First-principles data

| formula | symmetry | case | functional | remark | result |
|---|---|---|---|---|---|
| AgLi₃Sr₃BaAs₄ | Cm | - | HSE06 | doubtful: it includes the strain energy of another functional's geometry | energy of mixing from Ba4Li3AgAs4 and Sr4Li3AgAs4 in the Imm2 structure 3.980 meV/atom |
| ZrAs₂O₆F₂ | P-3m1 | - | optB86b-vdW | - | mean electron mass 0.63 electron masses |
| TaWIr10 | C2/m | - | SevenNet-0 (machine-learned potential) | - | bulk modulus 327 GPa |
| lutetium orthoniobate (LuNbO₄) | P2₁/c | - | SevenNet-0 (machine-learned potential) | - | volume 13.1 Å³ per atom |
| α-ZrBaP₂O₈ | C2/m | - | MACE-MPA-0 (machine-learned potential) | - | volume 15.8 Å³ per atom |
| YFrS₂ | P6₃/mmc | - | HSE06+BSE | - | refractive index at 589 nm with excitons 2.425 |
| MgBa₂As₂ | Cmc2₁ | - | PET-MAD-S 1.6 (machine-learned potential) | - | bulk modulus 37 GPa |
| Al₃CuW₄ | P3m1 | - | SevenNet-l3i5 (machine-learned potential) | without LO-TO splitting | top optical phonon 388 cm⁻¹ |
| ordered BeCdS₀.₅Te₁.₅ | Pmm2 | cell parameters taken from Be₂Hg₂STe₃ | HSE06 | - | mean distance to the nearest neighbour 2.512 Å; mean distance from the Cd site to its 4 nearest neighbours 2.730 Å |
| AuSr₂As | R3m | - | PBEsol+D3(BJ) | - | energy relative to the Fm-3m structure 203.8 meV/atom |
| Rh₂Ta | Cmcm | - | PBEsol+DMFT | - | theoretical band gap 0.00 eV |
| LiCNS | R3m | - | r²SCAN | - | density 1.322 g/cm³; mean distance to the nearest neighbour 1.476 Å; lattice constant a 4.164 Å; lattice constant c 16.32 Å; mean distance from the Li site to its first shell of neighbours 1.924 Å |